Simulation summary

compound & functional & d(Hf–Br) at the transition state for the bond being cleaved [Å] & rigid-slab imaginary frequency at the first-order saddle point, given as a positive number [cm⁻¹] & Q$_{ads}$^TS (Bader, net) [e] & zero-point energy correction to the forward activation energy [eV] \\
\hline
the reaction Hf(NH2)Br2* → Hf(NH2)Br* + Br* on Hf/N-terminated HfN(100) & rev-vdW-DF2 & 3.43 & 39 & -0.79 & -0.01 \\